First-principles data

LAK run on interstitial O in a stack of amorphous HfO2 between TiN(001) electrodes with 5.2 more O per nm², 9.4 Å from the electrode's outer plane at interface 2, in the amorphous HfO2, 8.6×10¹³ per cm² (remark: one site in one model; includes a wider rearrangement of the stack; a lone defect's would differ; only one void was searched; not checked against measurements) finished: formation energy at the electrode's Fermi level (against O2 molecules) = -0.91 eV